## gas-phase dissociative ionization e⁻ + GaMe(OH) → Ga(OH) + CH3⁺ + 2 e⁻
B2GP-PLYP-D3(BJ)//ωB97X-D3(BJ) results
remark: not checked against measurements
0 K thermochemical threshold energy: 10.64 eV

## amorphous mixed oxide of indium, gallium and zinc in the atomic proportions 2:3:1, In atom (bonded to 6 O; to 5 O without the defect; 3.51 Å from the defect) at an O vacancy holding two H (charge +2; as one H on metal and a hydroxyl; the missing O was bonded to 2 In, 1 Ga and 1 Zn; nearest metals Ga at 1.8 Å, In at 2.2 Å, Zn at 2.5 Å, In at 2.5 Å and In at 3.6 Å)
HSE06 on r2SCAN geometries results
remark: such values missed their lab check, which had only other elements; a learned potential made the glass
nuclear quadrupole interaction constant C_Q(¹¹⁵In): 391 MHz

## the aqueous half-reaction [VOCl(H2O)4]⁺ + e⁻ ⇌ [VCl(OH)2(H2O)3]
ωB97M-V/SMD//B3LYP-D4 with 12 explicit outer waters results
remark: the method's mean absolute error on like measurements is 0.19 V
standard reduction potential E° versus the standard hydrogen electrode: 0.41 V

## wz-AlN:Mg,Zr with 12.5% Mg and 12.5% Zr as percentages of all cation sites, unstressed single-domain crystal, disorder represented by a single Al36Mg6Zr6N48 quasirandom cell
LDA results
remark: not checked against measurements
stiffness coefficient C11: 323 GPa
stiffness coefficient C12: 149 GPa
stiffness coefficient C13: 126 GPa
stiffness coefficient C33: 232 GPa
stiffness coefficient C44: 101 GPa

## TaSi2 (P6222, No. 180), 0.2 atomic percent excess tantalum
PBEsol + transition-state theory with r2SCAN vibrations results
remark: the same calculation in r2SCAN missed its lab check on diffusion in compounds; a lower path may exist
activation energy for net-transport (non-tracer) diffusion of Ta in the basal plane at 300 °C: 2.28 eV
log10 of the mass-transport (not tracer) diffusion coefficient of Ta in cm²/s at 100 °C in the basal plane: -35.4
log10 of the mass-transport (not tracer) diffusion coefficient of Ta in cm²/s at 300 °C in the basal plane: -24.6
log10 of the mass-transport (not tracer) diffusion coefficient of Ta in cm²/s at 400 °C in the basal plane: -21.6

## Ni(CH3N(CH3)CH2C(CH3)O) bound to the mixed Al–Ni termination of NiAl(110)
optB88-vdW//rev-vdW-DF2 results
remark: the same calculation in rev-vdW-DF2 missed its lab check
E_f [Ni(s)/CH4(g)/H2O(g)/NH3(g)/H2(g) references]: 4.27 eV

## one molybdenum atom incorporated on the iridium sublattice of IrSi at 0.6 Å below the silicon-terminated (011) face, indexed with b < a < c
rev-vdW-DF2 results
remark: this method missed its lab check on pure metals
E_sub (Mo replacing Ir, solid Mo and Ir as references): 1.58 eV
segregation energy E_seg with respect to the same type of site at a depth of 3.5 Å (negative if this site is favoured): 0.29 eV

## monoclinic HfO2 (P21/c, No. 14), complex of interstitial hydrogen and an aluminum atom occupying a hafnium lattice site, charge -1, spin 1/2, about C1 symmetry, nucleus: O with 4 Hf at 2.12 to 2.28 Å, 2.16 Å from the atom with the most spin
r2SCAN on HSE06 geometries results
remark: this charge is never the stable one; the sign means little, as η is near 1
nuclear quadrupole coupling constant of ¹⁷O: -0.47 MHz

## (101)-oriented alpha-cristobalite SiO2 with 4.9 Q3 Si-OH surface sites per nm², band of the O-H stretch of hydrogen-bonded OH bonded to Si (one mode per cell) at the reacting site before the step Hf-O-H* + SiH3(NiPr2) → Hf-O-SiH3* + HNiPr2 (earlier: HfCl4 binds at O-H and loses Cl as HCl, then H2O replaces the grafted group's Cl with OH, releasing HCl (three times)), supercell cross-section 1.6 nm²
r2SCAN+rVV10 results
remark: such values missed their lab check in r2SCAN+rVV10; rough for a hydrogen-bonded group
Morse-estimated fundamental ν_01: 3090 cm-1

## H-terminated Si(110) (one H per top-layer Si atom), reaction Si-H* + BCl3 → Si-Cl* + BHCl2, supercell area 1.25 nm², p_gas = 10 Pa
transition-state theory on ωB97M-V//r2SCAN+rVV10 results
remark: r2SCAN+rVV10 missed its lab check on sticking probabilities
log10 of net reaction events per site per second at 150 °C, disregarding competing reactions: -9.8
log10 of net reaction events per site per second at 250 °C, disregarding competing reactions: -7.9
log10 of net reaction events per site per second at 350 °C, disregarding competing reactions: -6.5
log10 of net reaction events per site per second at 450 °C, disregarding competing reactions: -5.6

## amorphous mixed oxide of indium, gallium and zinc in the atomic proportions 1:2:1, O atom (bonded to 2 Ga and 1 Zn; 2.61 Å from the defect) at interstitial H (charge -1; as a hydroxyl; nearest metals Zn at 2.3 Å, Ga at 2.4 Å, Zn at 2.9 Å, In at 2.9 Å and Ga at 3.0 Å)
r2SCAN results
remark: such values missed their lab check; a learned potential made the glass; metals trap two of the electrons, and in HSE06 such forms are almost never as stable as charge +1; includes a lasting rearrangement of the glass
¹⁷O QCC (C_Q): 5.15 MHz
electric field gradient asymmetry parameter: 0.36

## Hf(NEt2)4 adsorbed on bare TiN(100), associative (non-dissociative) adsorption at 0.56 nm⁻²
vdW-DF2 results
remark: the same calculation in r2SCAN+rVV10 missed its lab check
electronic adsorption energy ΔE_ads, exothermic negative: -0.92 eV

## ZnGaInO4 (P2/m, No. 10), oxygen interstitial, Ga and Zn ordered in rows, charge -1, spin 1/2, about Cs symmetry, nucleus: Ga with 5 O at 1.90 to 1.94 Å, 1.92 Å from the atom with the most spin
HSE06 results
remark: this charge is never the stable one; the state is in doubt
C_Q(⁶⁹Ga): 15.8 MHz
asymmetry parameter η: 0.87
Voronoi spin population of the atom: -0.003 electrons
l = 0 projected spin population in the atom's PAW sphere: -0.003 electrons
l = 1 component of the spin population in the atom's PAW sphere: -0.003 electrons
integrated d spin density inside the atomic PAW sphere: 0.001 electrons

## a free-standing (100) film of 6 cation layers cut from non-polar orthorhombic (Pbcn) Hf0.5Zr0.5O2, indexed on a 4.9 × 5.7 × 5.2 Å cell, Hf and Zr in alternate planes, with 2 H2O taken up on each face per 30 Å² cell
r2SCAN+rVV10 results
remark: the same calculation in HSE06 missed its lab check; sensitive to the arrangement of H; the k-mesh can miss a band edge
ionisation energy from the bulk band edge (mean of both faces): 7.50 eV

## a-Si2N2O, reaction Si-N + H2O → Si-OH + H-N of one molecule with one Si-N bond, reactant state with the molecule at one representative scissile bond (1.75 Å), target Si centre bound to 4 N, leaving-group N bound to 3 Si at 90° and 151° to the scissile bond
r2SCAN+rVV10 results
remark: a learned potential made the glass; other bonds change too
QTAIM charge of the attacked Si center: 3.11 e
Bader effective charge of the departing N atom: -2.29 e
atoms-in-molecules (AIM) net charge of the molecule's oxygen: -1.39 e
atoms-in-molecules (AIM) net charge of the transferred hydrogen: 0.66 e

## the aqueous reaction H2O2 + Si(OH)3(NHSiH3) → SiH3(NH2) + Si(OH)3(OOH), undissociated molecules at 1 mol/L in pure water, no explicit solvent
ωB97M-V/SMD//B3LYP-D4 results
remark: checked against only a few measurements
reaction free energy at 25 °C: -13.7 kJ/mol
electronic energy of reaction: -7.6 kJ/mol